Calculated properties

Crystal & Space group & Method & Result \\
\hline
V2FeB2 & P4/mbm & r²SCAN & field gradient Vzz (B) 0.05 ×10²¹ V/m²; field gradient's asymmetry (B) 0.99; quadrupole coupling size (B) 0.048 MHz; highest NQR line (B) 0.028 MHz \\
LaPd$_2$Ge$_2$ & P4/nmm, no. 129 & r²SCAN & field gradient Vzz (La) 2.69 ×10²¹ V/m²; field gradient's asymmetry (La) 0.00; quadrupole coupling size (La) 13.4 MHz; highest NQR line (La) 2.87 MHz \\
Sc$_2$ZrZn$_2$ & Cmcm, no. 63 & r²SCAN & field gradient Vzz (Zr) 3.45 ×10²¹ V/m²; field gradient's asymmetry (Zr) 0.44; quadrupole coupling size (Zr) 14.7 MHz; highest NQR line (Zr) 4.25 MHz \\
Zr$_2$VPd & P4/mmm, no. 123 & r²SCAN & field gradient Vzz (Zr) 0.79 ×10²¹ V/m²; field gradient's asymmetry (Zr) 0.00; quadrupole coupling size (Zr) 3.38 MHz; highest NQR line (Zr) 1.01 MHz; field gradient Vzz (V) 3.67 ×10²¹ V/m²; field gradient's asymmetry (V) 0.00 \\
Mg$_3$NiSi$_3$ & C2/m, no. 12 & r²SCAN & field gradient Vzz (Ni) 1.95 ×10²¹ V/m²; field gradient's asymmetry (Ni) 0.27; quadrupole coupling size (Ni) 7.63 MHz; highest NQR line (Ni) 3.86 MHz \\
Ca$_2$Ag$_6$Sn & C2/m, no. 12 & r²SCAN & field gradient Vzz (Ca) 0.44 ×10²¹ V/m²; field gradient's asymmetry (Ca) 0.35; quadrupole coupling size (Ca) 0.435 MHz; highest NQR line (Ca) 0.092 MHz; field gradient Vzz (Sn) 6.43 ×10²¹ V/m²; field gradient's asymmetry (Sn) 0.67 \\
Mg$_3$IrAg$_2$In$_3$ & P$\bar{6}$2m, no. 189 & r²SCAN & field gradient Vzz (In) 8.36 ×10²¹ V/m²; field gradient's asymmetry (In) 0.90; quadrupole coupling size (In) 156 MHz; highest NQR line (In) 24.2 MHz \\
La$_2$IrAu$_3$Al$_4$ & P$\bar{4}$m2, no. 115 & r²SCAN & field gradient Vzz (La) 4.81 ×10²¹ V/m²; field gradient's asymmetry (La) 0.49; quadrupole coupling size (La) 23.9 MHz; highest NQR line (La) 5.00 MHz \\